When a single Mo adatom at a close-packed step, with Cu in every second site of its edge, of Mo(110) is calculated with r2SCAN+rVV10 (remark: the adatom is metastable, as it's lower once it enters or rearranges the surface; the slab's magnetism may be an artefact; the added element's arrangement is assumed), the distance to the nearest Mo atom (at the step's foot) is 2.38 Å, the Bader charge (at the step's foot) is -0.11 e and the magnitude of its Hirshfeld spin moment (at the step's foot) is 0.01 μB.